First-principles data

r²SCAN run on Zr3Zn in Pm-3n, (211) surface, ending in Zr over ZrZn finished: electron work function = 3.63 eV
r²SCAN+rVV10 with HSE06 band edges run on Zn₂TeSe in P4̄m2, lithium-on-zinc substitution finished: ε(−/0) − Ev = 0.07 eV, Ec − ε(−/0) = 1.91 eV
r²SCAN run on orthorhombic As₂O₅, self-trapped hole finished: self-trapping energy = 0.84 eV, Et − Ev = 2.07 eV, strain energy of the distorted lattice = 1.23 eV, hopping energy barrier E_hop = 0.06 eV
r²SCAN+rVV10 run on Ti₂Se₃S in P3̄m1 finished: bulk interlayer spacing = 6.04 angstrom, d_min (interlayer, atom to atom) = 3.57 angstrom
r²SCAN with HSE06 band edges run on TmAgSe₂ in P2₁2₁2₁, thulium self-interstitial (remark: From another starting structure this defect rearranged the whole cell, so a lower form exists, its energies are upper limits, and its levels may be wrong) finished: zero-phonon line for hole capture in charge state +2 = 1.51 eV, Franck–Condon relaxation energy on hole trapping by the +2 charge state = 0.26 eV, luminescence peak if a centre of charge +2 captures a hole radiatively = 1.25 eV, 300 K emission peak width (FWHM) for capture of a VBM hole by the +2 charge state = 0.27 eV
r²SCAN run on 3C-SiC, aluminum–vacancy pair moving on the silicon sublattice, q=-2, unpaired electrons: 3 (remark: The lowest form has the vacancy as far from the guest as the definition allows, so they may repel, and be kept together only by the definition; If the spin changes on the way, to 1 unpaired electrons, the barrier in r2SCAN could be as low as 3.68 eV; If the spin changes on the way, to 1 unpaired electrons, the barrier in HSE06 could be as low as 3.61 eV) finished: three-dimensional migration energy = 3.83 eV, max. ETS over solute jumps = 2.80 eV
r²SCAN with HSE06 band edges run on GaAs, antimony-on-gallium substitution, at the defect's most favorable μ limit finished: formation energy in the +2 charge state with the Fermi level at the valence band maximum = 0.31 eV, formation energy in the +1 charge state with the Fermi level at the valence band maximum = 0.93 eV, formation energy in the 0 charge state with the Fermi level at the valence band maximum = 1.97 eV, formation energy in the -1 charge state with the Fermi level at the valence band maximum = 3.74 eV, formation energy in the -2 charge state with the Fermi level at the valence band maximum = 5.58 eV
r²SCAN run on Cu2O in Pn-3m, neutral Cu vacancy, Cu-rich finished: unrelaxed formation energy E_f = 0.66 eV
HSE06 run on Al₄Sb₃As(110) in P4̄3m, Al-terminated, with 2 Sb beneath, from the bulk band edges finished: electron affinity χ = 3.92 eV
r²SCAN with HSE06 band edges run on InGa₇O₁₂ in P1̄, vacant oxygen site, 2i site, fractional coordinates 0.06, 0.27, 0.04, growth regime where this defect forms most readily (remark: further charges may be stable) finished: formation energy for EF in the middle of the band gap = 0.15 eV
HSE06 run on zinc-blende SiGe, complex formed by a vacant germanium site and an arsenic-on-silicon substitution, compositionally ordered alloy (remark: As_Si–v_Ge(0) can rearrange into a lower defect) finished: total magnetic moment in charge state 0 = 1 μB
r²SCAN+rVV10 with HSE06 band edges run on orthorhombic SiSe2 in Ibam, F on Se's site, in the growth that favours it most finished: formation energy for EF in the middle of the band gap = 1.73 eV
r²SCAN with HSE06 band edges run on SmBO3 in P-1, Zr on Sm's site, site 2i at 0.44 0.22 0.81 finished: N_unpaired (excluding 4f, q = +1) = 0.00, N_unpaired (excluding 4f, q = 0) = 1, N_unpaired (excluding 4f, q = -1) = 0.00, N_unpaired (excluding 4f, q = -2) = 1, N_unpaired (excluding 4f, q = -3) = 0.00
HSE06 run on SrAgBiSe3 in P21/m, (001) surface, ending in Se over BiSe, from the bulk band edges finished: ionization energy = 5.83 eV
r²SCAN+U run on AgCoPO₄(001) in P1̄, O-terminated, with P beneath finished: average surface formation energy = 0.68 J/m2, directionally averaged mean tensile surface stress f = 1.1 N/m
r²SCAN+rVV10 with HSE06 band edges run on CdMoTeO₆ in P4̄2₁m, vacant oxygen site, 4e Wyckoff site, (x, y, z) = (0.18, 0.68, 0.43) finished: zero-phonon line for hole capture in charge state +1 = 2.57 eV, Franck–Condon relaxation energy on hole trapping by the +1 charge state = 1.14 eV, mean energy of the phonons coupled to hole capture by a centre of charge +1 = 71 meV, Huang–Rhys factor S (lower bound, hole capture, q = +1) = 16.1, crossing-point barrier for nonradiative multiphonon hole capture by the center in charge state +1 = 0.44 eV, luminescence peak if a centre of charge +1 captures a hole radiatively = 1.42 eV
HSE06 run on Si, complex formed by gallium on a lattice site and carbon on a lattice site finished: pairing energy (p-type limit, EF = Ev, energy cost of separating the pair) = 0.36 eV, pairing energy (EF = Ev + Eg/2, energy cost of separating the pair) = 0.36 eV, pairing energy (n-type limit, EF = Ec, energy cost of separating the pair) = 0.36 eV, pairing energy (neutral defects, energy cost of separating the pair) = 0.36 eV
r²SCAN with HSE06 band edges run on LiBa₂ReN₄ in P2₁/m, potassium-on-barium substitution, crystallographic site 2e at (0.69, 0.25, 0.42), synthesis conditions most favoring the defect (remark: further charges may be stable) finished: formation energy in the 0 charge state with the Fermi level at the valence band maximum = 1.57 eV, formation energy in the -1 charge state with the Fermi level at the valence band maximum = 2.23 eV
r²SCAN with HSE06 band edges run on xenotime TbPO₄, chlorine-on-oxygen substitution, at the defect's most favorable μ limit finished: formation energy in the +1 charge state with the Fermi level at the valence band maximum = -0.97 eV, formation energy in the 0 charge state with the Fermi level at the valence band maximum = 3.90 eV, formation energy in the -1 charge state with the Fermi level at the valence band maximum = 8.03 eV
r²SCAN run on thiospinel MnSc₂S₄(110), terminated by half a plane of S, with half a plane of Sc, half a plane of S and MnScS₂ beneath, from the bulk band edges finished: electron affinity χ = 4.56 eV
r²SCAN+rVV10 with HSE06 band edges run on Mg₃Sb₂ in P3̄m1, oxygen-on-antimony substitution finished: ε(0/+) − Ev = 0.62 eV, Ec − ε(0/+) = 0.00 eV
r²SCAN run on AgTaS₃(001) in Cmcm, terminated by half a plane of Ag, with S beneath finished: surface formation energy = 0.26 J/m2
HSE06 run on Ca₆Sb₂AsP in P2₁/c, carbon-on-antimony substitution finished: ε(2+/3+) − Ev = 0.19 eV, Ec − ε(2+/3+) = 1.51 eV, ε(−/0) − Ev = 1.01 eV, Ec − ε(−/0) = 0.68 eV
r²SCAN with HSE06 band edges run on SrBiO₃ in P2₁/c, chlorine-on-oxygen substitution, 4e site (0.34, 0.04, 0.24), in equilibrium with the decomposition products of the host (remark: further charges may be stable) finished: formation energy in the +1 charge state with the Fermi level at the valence band maximum = 1.92 eV, formation energy in the -1 charge state with the Fermi level at the valence band maximum = 3.70 eV